First-principles data

[GGA-PBEsol] Ta3Nb3Ga2 [Pmm2]: lattice parameter a = 5.068 Å, b-axis lattice constant = 5.181 Å, lattice parameter c = 5.126 Å, D_calc = 11.86 g/cm3, average nearest-neighbor distance ⟨dNN⟩ = 2.612 Å, minimum distance from Nb to its nearest neighbors = 2.503 Å
[GGA-PBE] Ga16Rh7V6 [Fm-3m]: lattice parameter a = 12.13 Å